Relaxed structures from a DFT study of RuCl2(CO)3 adsorbed on Ru(0001) precovered with 23.9 B per nm²

They can include metastable forms and reference structures, such as a clean host or a free molecule. Learned potentials proposed many of the starting structures, and made any amorphous part.

A slab (B38C3Cl2O3Ru101), relaxed in rev-vdW-DF2 with the first 50 atoms held:
147
Lattice="13.5531 0 0 -6.7765 11.7373 0 0 0 27.5" pbc="T T F"
Ru 0 1.565 6
Ru 2.711 1.565 6
Ru 5.421 1.565 6
Ru 8.132 1.565 6
Ru 10.842 1.565 6
Ru -1.355 3.912 6
Ru 1.355 3.912 6
Ru 4.066 3.912 6
Ru 6.777 3.912 6
Ru 9.487 3.912 6
Ru -2.711 6.26 6
Ru 0 6.26 6
Ru 2.711 6.26 6
Ru 5.421 6.26 6
Ru 8.132 6.26 6
Ru -4.066 8.607 6
Ru -1.355 8.607 6
Ru 1.355 8.607 6
Ru 4.066 8.607 6
Ru 6.776 8.607 6
Ru -5.421 10.955 6
Ru -2.711 10.955 6
Ru 0 10.955 6
Ru 2.711 10.955 6
Ru 5.421 10.955 6
Ru 1.355 0.782 8.138
Ru 4.066 0.782 8.138
Ru 6.777 0.782 8.138
Ru 9.487 0.782 8.138
Ru 12.198 0.782 8.138
Ru 0 3.13 8.138
Ru 2.711 3.13 8.138
Ru 5.421 3.13 8.138
Ru 8.132 3.13 8.138
Ru 10.843 3.13 8.138
Ru -1.355 5.477 8.138
Ru 1.355 5.477 8.138
Ru 4.066 5.477 8.138
Ru 6.777 5.477 8.138
Ru 9.487 5.477 8.138
Ru -2.711 7.825 8.138
Ru 0 7.825 8.138
Ru 2.711 7.825 8.138
Ru 5.421 7.825 8.138
Ru 8.132 7.825 8.138
Ru -4.066 10.172 8.138
Ru -1.355 10.172 8.138
Ru 1.355 10.172 8.138
Ru 4.066 10.172 8.138
Ru 6.777 10.172 8.138
Ru 0.006 1.576 10.222
Ru 10.838 1.569 10.206
Ru 1.374 3.89 10.226
Ru 9.48 3.862 10.217
Ru 2.739 6.23 10.224
Ru -2.673 6.277 10.182
Ru -0.015 6.262 10.219
Ru 8.1 6.295 10.197
Ru -1.357 8.617 10.236
Ru 4.07 8.607 10.246
Ru 5.433 10.949 10.227
Ru 0.023 10.953 10.25
Ru 2.737 1.577 10.258
Ru 5.425 1.554 10.262
Ru 8.132 1.576 10.285
Ru -1.362 3.914 10.294
Ru 4.063 3.89 10.303
Ru 6.783 3.88 10.253
Ru 5.409 6.297 10.262
Ru -4.063 8.612 10.31
Ru 1.357 8.596 10.276
Ru 6.759 8.595 10.295
Ru -5.416 10.926 10.3
Ru -2.744 10.963 10.258
Ru 2.715 10.95 10.284
Ru 9.489 5.486 12.174
Ru 12.236 0.772 12.309
Ru 1.352 5.474 12.295
Ru 6.814 5.468 12.3
Ru -1.349 10.191 12.335
Ru 4.135 0.741 12.418
Ru 1.306 0.771 12.377
Ru 6.87 0.757 12.415
Ru 9.466 0.779 12.437
Ru 2.642 7.734 12.402
Ru -0.025 7.807 12.423
Ru 4.08 10.253 12.422
Ru -0.065 3.115 12.453
Ru 5.49 3.102 12.506
Ru 8.151 3.175 12.472
Ru 10.827 3.198 12.543
Ru -1.334 5.453 12.46
Ru 4.055 5.457 12.523
Ru -2.686 7.816 12.458
Ru 6.773 10.181 12.476
Ru 2.666 3.091 12.647
Ru 8.206 7.809 12.631
Ru 5.388 7.86 12.639
Ru 1.386 10.049 12.669
Ru -4.07 10.256 12.756
B 5.525 6.111 13.824
B 3.802 8.743 13.801
B 10.873 1.577 13.854
B 1.194 3.968 13.924
B -2.931 6.01 13.919
B 2.685 1.305 13.992
B 5.628 1.412 14.042
B 9.7 4.419 14.04
B 13.531 0.034 14.1
B 4.099 2.174 14.131
B 4.118 3.965 14.07
B 6.736 3.993 14.052
B 2.629 4.848 14.061
B 1.196 7.14 14.149
B 1.594 11.596 14.081
B 10.489 0.002 14.247
B -1.358 2.703 14.183
B -2.114 4.472 14.249
B 8.725 6.037 14.176
B -1.248 9.111 14.196
B -0.137 10.493 14.171
B -0.421 4.354 14.261
B -3.837 7.441 14.281
B 2.151 8.653 14.31
B 0.428 8.77 14.287
B 7.152 8.788 14.28
B -2.885 8.977 14.266
B 2.942 10.252 14.288
B 1.711 0.099 14.39
B -4.597 8.964 14.361
B -5.706 10.314 14.363
B 7.054 5.663 14.504
B 6.507 7.322 14.455
B 12.173 0.903 14.593
B 1.085 5.497 14.579
B 6.832 0.349 14.774
B 5.361 3.046 14.876
B 8.218 4.37 14.867
Cl 7.029 0.782 16.621
Cl 8.265 3.872 16.687
Ru 5.968 2.964 17.07
C 5.195 4.673 17.148
C 4.27 2.194 17.239
O 4.708 5.713 17.198
O 3.229 1.733 17.384
C 6.389 2.827 18.996
O 6.472 2.788 20.139

A slab (B38C3Cl2O3Ru101), relaxed in rev-vdW-DF2 with the first 50 atoms held:
147
Lattice="13.5531 0 0 -6.7765 11.7373 0 0 0 27.5" pbc="T T F"
Ru 0 1.565 6
Ru 2.711 1.565 6
Ru 5.421 1.565 6
Ru 8.132 1.565 6
Ru 10.842 1.565 6
Ru -1.355 3.912 6
Ru 1.355 3.912 6
Ru 4.066 3.912 6
Ru 6.777 3.912 6
Ru 9.487 3.912 6
Ru -2.711 6.26 6
Ru 0 6.26 6
Ru 2.711 6.26 6
Ru 5.421 6.26 6
Ru 8.132 6.26 6
Ru -4.066 8.607 6
Ru -1.355 8.607 6
Ru 1.355 8.607 6
Ru 4.066 8.607 6
Ru 6.776 8.607 6
Ru -5.421 10.955 6
Ru -2.711 10.955 6
Ru 0 10.955 6
Ru 2.711 10.955 6
Ru 5.421 10.955 6
Ru 1.355 0.782 8.138
Ru 4.066 0.782 8.138
Ru 6.777 0.782 8.138
Ru 9.487 0.782 8.138
Ru 12.198 0.782 8.138
Ru 0 3.13 8.138
Ru 2.711 3.13 8.138
Ru 5.421 3.13 8.138
Ru 8.132 3.13 8.138
Ru 10.843 3.13 8.138
Ru -1.355 5.477 8.138
Ru 1.355 5.477 8.138
Ru 4.066 5.477 8.138
Ru 6.777 5.477 8.138
Ru 9.487 5.477 8.138
Ru -2.711 7.825 8.138
Ru 0 7.825 8.138
Ru 2.711 7.825 8.138
Ru 5.421 7.825 8.138
Ru 8.132 7.825 8.138
Ru -4.066 10.172 8.138
Ru -1.355 10.172 8.138
Ru 1.355 10.172 8.138
Ru 4.066 10.172 8.138
Ru 6.777 10.172 8.138
Ru -0.016 1.575 10.241
Ru 2.734 1.586 10.237
Ru 5.404 1.576 10.222
Ru 8.164 1.564 10.241
Ru 10.84 1.558 10.248
Ru 1.366 3.894 10.227
Ru 9.492 3.875 10.237
Ru -2.699 6.255 10.203
Ru -0.022 6.262 10.219
Ru 2.741 6.258 10.238
Ru 8.118 6.283 10.201
Ru -1.352 8.631 10.236
Ru -0.003 10.948 10.242
Ru 5.425 10.958 10.243
Ru -1.363 3.897 10.306
Ru 4.056 3.914 10.28
Ru 6.788 3.892 10.268
Ru 5.42 6.294 10.271
Ru -4.047 8.623 10.286
Ru 1.36 8.594 10.277
Ru 4.073 8.606 10.263
Ru 6.777 8.599 10.278
Ru -5.407 10.93 10.281
Ru 2.707 10.94 10.276
Ru -2.739 10.961 10.271
Ru 1.34 0.785 12.329
Ru 6.809 0.819 12.307
Ru 1.35 5.5 12.281
Ru 6.829 5.454 12.334
Ru 9.507 5.455 12.26
Ru 9.453 0.745 12.429
Ru 12.201 0.719 12.404
Ru 4.102 0.78 12.399
Ru 5.444 3.114 12.41
Ru 8.108 3.136 12.438
Ru -2.671 7.803 12.421
Ru -0.018 7.798 12.398
Ru 4.102 10.13 12.407
Ru -1.332 10.259 12.431
Ru -0.066 3.11 12.482
Ru -1.342 5.446 12.459
Ru 4.066 5.501 12.518
Ru 2.733 7.781 12.506
Ru 5.432 7.855 12.524
Ru 8.222 7.864 12.547
Ru 6.774 10.181 12.459
Ru 2.652 3.119 12.618
Ru 10.844 3.121 12.601
Ru 1.357 10.059 12.627
Ru -4.059 10.268 12.73
B 5.503 6.135 13.825
B 0.073 0.138 13.95
B 10.827 1.425 13.937
B 1.216 3.997 13.911
B -2.881 5.987 13.943
B 2.667 1.355 13.999
B 4.113 4.045 14.027
B 2.62 4.924 14.022
B 1.189 11.71 13.958
B 5.428 1.471 14.146
B 9.807 4.324 14.104
B 8.378 6.298 14.09
B 1.262 7.152 14.135
B -1.27 8.904 14.083
B 6.21 0.089 14.248
B 3.97 2.319 14.194
B 6.642 3.917 14.225
B -3.849 7.377 14.241
B 7.152 8.819 14.18
B -2.902 8.925 14.244
B 3.807 8.933 14.227
B -0.105 10.284 14.237
B 2.879 10.45 14.219
B -1.312 2.805 14.287
B -2.065 4.46 14.29
B -0.368 4.46 14.254
B 8.201 4.488 14.315
B 6.695 7.258 14.292
B 0.407 8.676 14.322
B 2.098 8.765 14.251
B -4.58 8.961 14.323
B -5.691 10.334 14.322
B 1.754 0.1 14.36
B 1.093 5.521 14.583
B 6.941 5.609 14.625
B 9.476 0.442 14.686
B 12.388 1.124 14.711
B 5.326 3.07 14.718
Cl 4.527 8.601 15.913
C 9.156 1.013 16.139
Cl 12.198 0.283 16.399
Ru 3.196 10.965 16.613
O 8.723 1.967 16.698
C 1.548 10.195 17.027
O 0.552 9.749 17.407
C 3.438 11.149 18.479
O 3.558 11.328 19.611

A slab (B38C3Cl2O3Ru101), relaxed in rev-vdW-DF2 with the first 50 atoms held:
147
Lattice="13.5531 0 0 -6.7765 11.7373 0 0 0 27.5" pbc="T T F"
Ru 0 1.565 6
Ru 2.711 1.565 6
Ru 5.421 1.565 6
Ru 8.132 1.565 6
Ru 10.842 1.565 6
Ru -1.355 3.912 6
Ru 1.355 3.912 6
Ru 4.066 3.912 6
Ru 6.777 3.912 6
Ru 9.487 3.912 6
Ru -2.711 6.26 6
Ru 0 6.26 6
Ru 2.711 6.26 6
Ru 5.421 6.26 6
Ru 8.132 6.26 6
Ru -4.066 8.607 6
Ru -1.355 8.607 6
Ru 1.355 8.607 6
Ru 4.066 8.607 6
Ru 6.776 8.607 6
Ru -5.421 10.955 6
Ru -2.711 10.955 6
Ru 0 10.955 6
Ru 2.711 10.955 6
Ru 5.421 10.955 6
Ru 1.355 0.782 8.138
Ru 4.066 0.782 8.138
Ru 6.777 0.782 8.138
Ru 9.487 0.782 8.138
Ru 12.198 0.782 8.138
Ru 0 3.13 8.138
Ru 2.711 3.13 8.138
Ru 5.421 3.13 8.138
Ru 8.132 3.13 8.138
Ru 10.843 3.13 8.138
Ru -1.355 5.477 8.138
Ru 1.355 5.477 8.138
Ru 4.066 5.477 8.138
Ru 6.777 5.477 8.138
Ru 9.487 5.477 8.138
Ru -2.711 7.825 8.138
Ru 0 7.825 8.138
Ru 2.711 7.825 8.138
Ru 5.421 7.825 8.138
Ru 8.132 7.825 8.138
Ru -4.066 10.172 8.138
Ru -1.355 10.172 8.138
Ru 1.355 10.172 8.138
Ru 4.066 10.172 8.138
Ru 6.777 10.172 8.138
Ru 0.005 1.577 10.22
Ru 8.131 1.556 10.244
Ru 10.839 1.568 10.209
Ru 1.372 3.892 10.225
Ru 6.773 3.896 10.242
Ru 9.485 3.887 10.231
Ru 2.742 6.232 10.227
Ru -2.698 6.257 10.21
Ru -0.021 6.268 10.225
Ru 8.128 6.298 10.189
Ru -1.354 8.618 10.239
Ru 5.434 10.948 10.228
Ru 2.735 1.578 10.256
Ru 5.426 1.55 10.258
Ru -1.36 3.914 10.291
Ru 4.057 3.893 10.304
Ru 5.416 6.296 10.274
Ru -4.059 8.618 10.287
Ru 1.355 8.593 10.283
Ru 4.078 8.598 10.252
Ru 6.764 8.589 10.297
Ru -5.414 10.932 10.294
Ru 0.018 10.947 10.251
Ru 2.716 10.949 10.278
Ru -2.739 10.964 10.261
Ru 12.235 0.771 12.305
Ru 1.347 5.478 12.294
Ru 6.805 5.462 12.288
Ru 9.467 5.463 12.288
Ru 4.143 0.749 12.425
Ru 1.302 0.774 12.375
Ru 6.872 0.773 12.411
Ru 9.47 0.782 12.42
Ru 8.118 3.166 12.37
Ru 2.649 7.734 12.411
Ru -2.687 7.822 12.423
Ru -0.037 7.822 12.444
Ru -1.353 10.199 12.353
Ru 4.087 10.234 12.421
Ru -0.063 3.117 12.45
Ru 5.484 3.115 12.478
Ru 10.84 3.185 12.537
Ru -1.342 5.458 12.467
Ru 4.075 5.474 12.538
Ru 6.766 10.188 12.467
Ru 2.658 3.1 12.633
Ru 8.2 7.854 12.599
Ru 5.388 7.824 12.694
Ru 1.389 10.048 12.667
Ru -4.071 10.271 12.725
B 3.806 8.729 13.821
B 10.87 1.576 13.851
B 1.199 3.974 13.922
B -2.879 6.03 13.925
B 5.623 5.952 13.933
B 2.677 1.314 13.99
B 5.634 1.432 14.047
B 2.622 4.867 14.049
B 13.529 0.033 14.095
B 4.09 2.187 14.113
B 4.095 3.971 14.061
B 6.481 4.221 14.127
B 9.786 4.302 14.102
B 1.607 11.576 14.056
B -1.341 2.681 14.176
B 8.169 4.555 14.187
B 8.403 6.329 14.159
B 1.187 7.145 14.153
B 7.118 8.801 14.216
B -2.85 9.01 14.23
B -0.082 10.629 14.156
B 3.71 11.735 14.233
B -0.411 4.339 14.269
B -2.093 4.475 14.284
B 6.721 7.22 14.341
B -3.813 7.432 14.277
B 2.145 8.657 14.316
B 0.43 8.8 14.305
B -4.565 8.985 14.334
B -1.212 9.239 14.279
B 2.953 10.244 14.285
B 1.705 0.105 14.388
B -5.704 10.312 14.353
B 12.169 0.896 14.591
B 1.079 5.5 14.579
B 6.954 0.558 14.74
B 5.308 3.063 14.897
B 7.031 5.622 15.055
Cl 7.619 1.449 16.312
Cl 7.06 5.285 16.929
C 4.753 1.514 17.132
Ru 5.82 3.04 17.082
O 4.096 0.573 17.183
C 4.315 4.126 17.33
O 3.38 4.777 17.478
C 6.352 2.933 18.995
O 6.513 2.814 20.123

A slab (B38C3Cl2O3Ru101), relaxed in rev-vdW-DF2 with the first 50 atoms held:
147
Lattice="13.5531 0 0 -6.7765 11.7373 0 0 0 27.5" pbc="T T F"
Ru 0 1.565 6
Ru 2.711 1.565 6
Ru 5.421 1.565 6
Ru 8.132 1.565 6
Ru 10.842 1.565 6
Ru -1.355 3.912 6
Ru 1.355 3.912 6
Ru 4.066 3.912 6
Ru 6.777 3.912 6
Ru 9.487 3.912 6
Ru -2.711 6.26 6
Ru 0 6.26 6
Ru 2.711 6.26 6
Ru 5.421 6.26 6
Ru 8.132 6.26 6
Ru -4.066 8.607 6
Ru -1.355 8.607 6
Ru 1.355 8.607 6
Ru 4.066 8.607 6
Ru 6.776 8.607 6
Ru -5.421 10.955 6
Ru -2.711 10.955 6
Ru 0 10.955 6
Ru 2.711 10.955 6
Ru 5.421 10.955 6
Ru 1.355 0.782 8.138
Ru 4.066 0.782 8.138
Ru 6.777 0.782 8.138
Ru 9.487 0.782 8.138
Ru 12.198 0.782 8.138
Ru 0 3.13 8.138
Ru 2.711 3.13 8.138
Ru 5.421 3.13 8.138
Ru 8.132 3.13 8.138
Ru 10.843 3.13 8.138
Ru -1.355 5.477 8.138
Ru 1.355 5.477 8.138
Ru 4.066 5.477 8.138
Ru 6.777 5.477 8.138
Ru 9.487 5.477 8.138
Ru -2.711 7.825 8.138
Ru 0 7.825 8.138
Ru 2.711 7.825 8.138
Ru 5.421 7.825 8.138
Ru 8.132 7.825 8.138
Ru -4.066 10.172 8.138
Ru -1.355 10.172 8.138
Ru 1.355 10.172 8.138
Ru 4.066 10.172 8.138
Ru 6.777 10.172 8.138
Ru 0.008 1.576 10.216
Ru 2.723 1.585 10.243
Ru 5.432 1.583 10.193
Ru 10.828 1.571 10.228
Ru 1.379 3.902 10.236
Ru 9.485 3.865 10.246
Ru -2.695 6.247 10.211
Ru 8.1 6.282 10.21
Ru -1.358 8.616 10.225
Ru 4.091 8.603 10.246
Ru -2.734 10.949 10.223
Ru 0.014 10.933 10.224
Ru 5.43 10.947 10.233
Ru 8.136 1.544 10.285
Ru -1.361 3.916 10.295
Ru 4.05 3.913 10.267
Ru 6.798 3.909 10.255
Ru 2.737 6.214 10.257
Ru 0.001 6.252 10.25
Ru 5.411 6.298 10.294
Ru -4.067 8.618 10.284
Ru 1.355 8.603 10.269
Ru 6.778 8.603 10.273
Ru -5.412 10.943 10.291
Ru 2.714 10.971 10.313
Ru 4.106 0.773 12.278
Ru 12.237 0.779 12.305
Ru 9.47 5.442 12.294
Ru 6.777 5.496 12.35
Ru -1.368 10.176 12.328
Ru 6.732 0.703 12.351
Ru 1.333 0.796 12.379
Ru -0.051 3.101 12.412
Ru 5.429 3.111 12.364
Ru 1.36 5.539 12.449
Ru -2.69 7.792 12.391
Ru -0.045 7.844 12.423
Ru 2.689 7.756 12.376
Ru 4.103 10.261 12.435
Ru 8.071 3.123 12.505
Ru -1.323 5.453 12.483
Ru 6.798 10.223 12.459
Ru 9.382 0.796 12.612
Ru 2.743 3.067 12.633
Ru 10.848 3.178 12.555
Ru 4.11 5.465 12.588
Ru 8.236 7.855 12.562
Ru 5.38 7.872 12.704
Ru 1.453 10.071 12.67
Ru -4.048 10.271 12.7
B 1.215 3.897 13.839
B 3.82 8.725 13.824
B 10.914 1.569 13.889
B -2.85 6.046 13.927
B -0.022 10.778 13.949
B 2.964 1.19 14.02
B 1.236 7.152 13.955
B 0.081 0.06 14.111
B 4.432 2.086 14.07
B 4.242 3.908 14.099
B 9.841 4.326 14.137
B 2.711 4.691 14.126
B 8.398 6.311 14.114
B 7.124 8.822 14.121
B -1.308 2.636 14.167
B 6.622 3.885 14.185
B -0.396 4.231 14.249
B 5.274 6.282 14.205
B 6.774 7.199 14.227
B -2.767 9.053 14.167
B 3.913 11.666 14.187
B 6.396 2.071 14.251
B -2.052 4.489 14.296
B 8.234 4.532 14.28
B -3.783 7.441 14.27
B 2.151 8.624 14.293
B 0.449 8.791 14.293
B -4.514 8.984 14.315
B -1.134 9.361 14.33
B 3.027 10.181 14.347
B -5.655 10.311 14.342
B 1.815 0.106 14.365
B 7.384 0.726 14.387
B 1.927 11.465 14.364
B 12.222 0.849 14.596
B 6.941 5.569 14.616
B 1.143 5.4 14.729
B 5.345 3.079 15.157
Cl 4.369 6.625 15.962
C 1.026 5.816 16.28
Ru 2.767 4.85 16.467
C 1.837 3.269 16.854
Cl 5.257 3.143 16.983
O 0.286 6.399 17
O 1.279 2.293 17.1
C 2.994 5.169 18.339
O 3.087 5.4 19.461

A slab (B38Ru100), relaxed in rev-vdW-DF2 with the first 50 atoms held:
138
Lattice="13.5531 0 0 -6.7765 11.7373 0 0 0 27.5" pbc="T T F"
Ru 0 1.565 6
Ru 2.711 1.565 6
Ru 5.421 1.565 6
Ru 8.132 1.565 6
Ru 10.842 1.565 6
Ru -1.355 3.912 6
Ru 1.355 3.912 6
Ru 4.066 3.912 6
Ru 6.777 3.912 6
Ru 9.487 3.912 6
Ru -2.711 6.26 6
Ru 0 6.26 6
Ru 2.711 6.26 6
Ru 5.421 6.26 6
Ru 8.132 6.26 6
Ru -4.066 8.607 6
Ru -1.355 8.607 6
Ru 1.355 8.607 6
Ru 4.066 8.607 6
Ru 6.776 8.607 6
Ru -5.421 10.955 6
Ru -2.711 10.955 6
Ru 0 10.955 6
Ru 2.711 10.955 6
Ru 5.421 10.955 6
Ru 1.355 0.782 8.138
Ru 4.066 0.782 8.138
Ru 6.777 0.782 8.138
Ru 9.487 0.782 8.138
Ru 12.198 0.782 8.138
Ru 0 3.13 8.138
Ru 2.711 3.13 8.138
Ru 5.421 3.13 8.138
Ru 8.132 3.13 8.138
Ru 10.843 3.13 8.138
Ru -1.355 5.477 8.138
Ru 1.355 5.477 8.138
Ru 4.066 5.477 8.138
Ru 6.777 5.477 8.138
Ru 9.487 5.477 8.138
Ru -2.711 7.825 8.138
Ru 0 7.825 8.138
Ru 2.711 7.825 8.138
Ru 5.421 7.825 8.138
Ru 8.132 7.825 8.138
Ru -4.066 10.172 8.138
Ru -1.355 10.172 8.138
Ru 1.355 10.172 8.138
Ru 4.066 10.172 8.138
Ru 6.777 10.172 8.138
Ru 0.009 1.577 10.22
Ru 5.417 1.557 10.223
Ru 8.159 1.565 10.241
Ru 10.839 1.572 10.209
Ru 1.378 3.89 10.228
Ru 9.492 3.889 10.232
Ru 2.741 6.239 10.238
Ru -2.696 6.263 10.213
Ru -0.015 6.264 10.225
Ru 8.104 6.287 10.208
Ru -1.357 8.617 10.242
Ru 0.022 10.937 10.238
Ru 5.425 10.949 10.23
Ru 2.732 1.575 10.256
Ru -1.356 3.916 10.291
Ru 4.055 3.897 10.279
Ru 6.783 3.907 10.264
Ru 5.419 6.295 10.284
Ru -4.057 8.615 10.292
Ru 1.358 8.608 10.288
Ru 4.074 8.599 10.254
Ru 6.758 8.595 10.288
Ru -5.418 10.932 10.297
Ru -2.745 10.953 10.254
Ru 2.708 10.952 10.296
Ru 6.836 0.782 12.288
Ru 12.237 0.782 12.296
Ru 1.358 5.475 12.3
Ru 9.487 5.461 12.271
Ru -1.349 10.201 12.332
Ru 4.134 0.73 12.391
Ru 1.302 0.773 12.38
Ru 9.449 0.802 12.447
Ru -0.051 3.116 12.446
Ru 5.471 3.076 12.405
Ru 8.121 3.14 12.399
Ru 6.806 5.465 12.357
Ru -0.025 7.808 12.429
Ru 2.629 7.767 12.423
Ru 4.061 10.256 12.444
Ru 10.847 3.198 12.543
Ru 4.053 5.445 12.549
Ru -1.323 5.46 12.466
Ru -2.693 7.822 12.451
Ru 6.753 10.195 12.459
Ru 2.673 3.065 12.641
Ru 8.187 7.861 12.559
Ru 5.372 7.861 12.677
Ru 1.324 10.148 12.796
Ru -4.082 10.264 12.763
B 10.883 1.597 13.848
B 3.804 8.731 13.838
B 1.227 3.95 13.925
B -2.853 6.021 13.912
B 5.467 6.09 13.877
B 2.711 1.251 14.006
B 5.732 1.356 13.981
B 4.149 3.866 14.027
B 13.526 0.034 14.094
B 9.839 4.369 14.124
B 2.664 4.811 14.058
B 8.334 6.3 14.111
B -1.332 8.943 14.1
B 4.14 2.055 14.173
B -1.323 2.677 14.169
B 6.69 3.86 14.225
B 1.203 7.12 14.166
B 7.085 8.783 14.194
B 3.77 11.726 14.226
B -0.374 4.333 14.273
B -2.043 4.48 14.283
B 8.226 4.489 14.303
B -3.892 7.363 14.251
B 0.398 8.698 14.318
B 2.132 8.652 14.328
B -4.642 8.945 14.335
B -2.969 8.911 14.281
B 2.989 10.21 14.323
B -5.745 10.297 14.348
B -0.359 10.291 14.336
B 1.955 11.678 14.33
B 1.693 0.076 14.389
B 7.075 0.062 14.422
B 6.649 7.22 14.378
B 12.157 0.879 14.587
B 1.136 5.473 14.591
B 6.924 5.564 14.648
B 5.429 2.926 14.693
